{"formula": "2H-MoSe2 (P63/mmc) with Br on 2.08% of the Se sites (6.7×10²⁰ cm⁻³)", "case": "bulk layered crystal, periodic array of neutral dopants, at the undoped r2SCAN+rVV10 lattice, no spin-orbit coupling", "xc": "LAK on r²SCAN+rVV10 geometries", "remark": "the same calculation in HSE06 missed its lab check", "m*_e,opt of the undoped host in the RBA at matched carrier density [m_0]": 0.682, "bare plasma energy for the same number of electrons in the rigid bands of the undoped host [eV]": 1.17}
{"formula": "BAs (F-43m) with Sn on 6.25% of the B sites (2.3×10²¹ cm⁻³)", "case": "periodic array of neutral dopants, at the undoped r2SCAN lattice, no spin-orbit coupling", "xc": "r2SCAN", "remark": "the same calculation in HSE06 missed its lab check", "m*_e,opt of the undoped host in the RBA at matched carrier density [m_0]": 0.404, "bare plasma energy for the same number of electrons in the rigid bands of the undoped host [eV]": 2.79}
{"formula": "cubic BN (F-43m) with S/(S+N) = 1.56% (1.3×10²¹ cm⁻³)", "case": "periodically doped with neutral impurities, r2SCAN cell parameters from before doping, excluding SOC", "xc": "HSE06 on r²SCAN geometries", "remark": "this method missed its lab check", "m*_e,opt of the undoped host in the RBA at matched carrier density [m_0]": 0.407, "bare plasma energy for the same number of electrons in the rigid bands of the undoped host [eV]": 2.12}
{"formula": "2H-WSe2:Sb (P63/mmc, [Sb] = 6.7×10²⁰ cm⁻³, 2.08% of Se sites)", "case": "periodically doped bulk layered solid, neutral dopants, cell held at the pristine r2SCAN+rVV10 size and shape, no spin-orbit interaction", "xc": "HSE06 on r²SCAN+rVV10 geometries", "remark": "this method missed its lab check; the sampled k-points may miss some valleys", "hole optical effective mass (undoped host, same hole concentration, jellium background) [m_0]": 0.757, "unscreened Drude plasma frequency of the pure host with equivalent jellium-compensated hole doping [eV]": 1.11}